First-principles data

[r2SCAN with HSE06 band edges] orthorhombic CaBi₂Ta₂O₉ (space group Cmc2₁), La at the Ca position, Δμ at the growth limit of lowest defect ΔH_f (remark: further charges may be stable): formation energy with Fermi level in mid gap = -0.61 eV
[r2SCAN with HSE06 band edges] rhombohedral Ag₂Cd₃P₁₀ (space group R3m), C at the P position, Wyckoff position 3a at (0, 0, 0.53), chemical potentials most favourable to the defect: formation energy with Fermi level in mid gap = 1.82 eV
[r2SCAN+rVV10 with HSE06 band edges] tetragonal Sr₃Te₂S (space group I4/mmm), Te interstitial, Δμ at the growth limit of lowest defect ΔH_f (remark: further charges may be stable): formation energy with Fermi level in mid gap = 0.36 eV
[r2SCAN+rVV10 with HSE06 band edges] tetragonal KLi₂AsSe₄ (space group I4̄2m), H interstitial defect, Δμ at the growth limit of lowest defect ΔH_f: formation energy with Fermi level in mid gap = 1.34 eV
[r2SCAN with HSE06 band edges] orthorhombic Ba₂Ge (space group Pnma), La at the Ba position, Wyckoff position 4c at (0.15, 0.25, 0.58), growth conditions giving the defect its lowest formation energy (remark: further charges may be stable): formation energy with Fermi level in mid gap = -0.20 eV
[r2SCAN with HSE06 band edges] orthorhombic Ca₅Al₂P₆ (space group Pbam), Ge at the P position, Wyck. 4h, x/a = 0.01, y/b = 0.41, z/c = 0.5, allowed chemical potentials that minimize the defect's E_f: formation energy with Fermi level in mid gap = 0.87 eV
[r2SCAN with HSE06 band edges] delafossite CuScO2 (space group R-3m), Co on Sc's site, in the growth that favours it most: formation energy with Fermi level in mid gap = 0.17 eV
[r2SCAN+rVV10 with HSE06 band edges] trigonal Ge₂Sb₂Se₅ (space group P3̄m1), Se monovacancy, 2d site at (1/3, 2/3, 0.41), at the chemical potential limit minimizing the defect formation energy (remark: further charges may be stable): formation energy with Fermi level in mid gap = 0.81 eV